{"formula": "SnGe3C4", "sg": "No. 12", "xc": "PBE0+D3(BJ)-ATM", "remark": "doubtful: it includes the strain energy of another functional's geometry", "ΔE relative to the Pm configuration [meV atom⁻¹]": -11.68}
{"formula": "MoSeTe", "sg": "No. 59", "xc": "SevenNet-0 (machine-learned potential)", "remark": "doubtful: it includes the strain energy of another functional's geometry", "ΔE relative to the Pm configuration [meV atom⁻¹]": -10.89}
{"formula": "CaPbZrTiO6", "sg": "No. 38", "xc": "DFT (LDA)", "remark": "doubtful: it includes the strain energy of another functional's geometry", "ΔE relative to the Pm configuration [meV atom⁻¹]": -13.49}
{"formula": "GaAl3N4", "sg": "No. 8", "case": "Cm ordered phase, 42% dissimilar pairs", "xc": "DFT (LDA)", "remark": "doubtful: it includes the strain energy of another functional's geometry", "ΔE relative to the Pm configuration [meV atom⁻¹]": 0.442}
{"formula": "TaNbO5", "sg": "No. 1", "case": "P1 ordered phase, 33% dissimilar pairs", "xc": "optB88-vdW", "remark": "doubtful: the cells may differ in a second way, such as a distortion that only some of them made, so their differences needn't come from the stated change", "ΔE relative to the Pm configuration [meV atom⁻¹]": -5.093}
{"formula": "W3Mo5N8", "sg": "No. 25", "case": "Pmm2 ordered phase, 44% dissimilar pairs", "xc": "PET-OMat-S (machine-learned potential)", "ΔE relative to the Pm configuration [meV atom⁻¹]": 0.162}
{"formula": "ScInGaAlN4", "sg": "No. 1", "case": "P1 ordered phase, 67% dissimilar pairs", "xc": "PET-OMAD-S (machine-learned potential)", "ΔE relative to the Pm configuration [meV atom⁻¹]": -3.627}
{"formula": "InAlAsSb", "sg": "Ima2", "case": "Ima2 order", "xc": "r2SCAN0", "remark": "doubtful: it includes the strain energy of another functional's geometry", "ΔE relative to the Pm configuration [meV atom⁻¹]": -4.479}
{"formula": "GaAlNAs", "sg": "No. 8", "case": "Cm ordered phase, 50% dissimilar pairs", "xc": "TPSS", "remark": "doubtful: it includes the strain energy of another functional's geometry", "ΔE relative to the Pm configuration [meV atom⁻¹]": -0.728}
{"formula": "Ge4SSe3", "sg": "No. 8", "xc": "DFT (PBE)", "remark": "doubtful: it includes the strain energy of another functional's geometry", "ΔE relative to the Pm configuration [meV atom⁻¹]": -0.793}
{"formula": "In8As5Sb3", "sg": "No. 25", "case": "Pmm2 ordered phase, 38% dissimilar pairs", "xc": "PET-OMat-S (machine-learned potential)", "ΔE relative to the Pm configuration [meV atom⁻¹]": -2.884}
{"formula": "Ga4Sb3Bi", "sg": "No. 1", "case": "Cm ordered phase, 42% dissimilar pairs", "xc": "PW91", "remark": "doubtful: it includes the strain energy of another functional's geometry", "ΔE relative to the Pm configuration [meV atom⁻¹]": 0.634}
{"formula": "Pb8S3Se5", "sg": "No. 47", "xc": "MACE-MPA-0 (machine-learned potential)", "ΔE relative to the Pm configuration [meV atom⁻¹]": 1.891}
{"formula": "Zr2NbCN2", "sg": "No. 8", "case": "Cm ordered phase, 44% dissimilar pairs", "xc": "DFT (r2SCAN)", "ΔE relative to the Pm configuration [meV atom⁻¹]": -8.546}
{"formula": "AlGaAs2", "sg": "Pmc21", "xc": "DFT (PBEsol)", "ΔE relative to the Pm configuration [meV atom⁻¹]": 0.872}
{"formula": "Ta2SSe3", "sg": "No. 160", "xc": "PBE+D3(BJ)", "ΔE relative to the Pm configuration [meV atom⁻¹]": -0.431}
{"formula": "In2SeS", "sg": "No. 62", "xc": "hybrid DFT (HSE06)", "remark": "doubtful: it includes the strain energy of another functional's geometry", "ΔE relative to the Pm configuration [meV atom⁻¹]": -0.111}
{"formula": "MgZn3O4", "sg": "P1", "case": "Cm order with 42% unlike pairs", "xc": "RPBE", "remark": "doubtful: it includes the strain energy of another functional's geometry", "ΔE relative to the Pm configuration [meV atom⁻¹]": 0.081}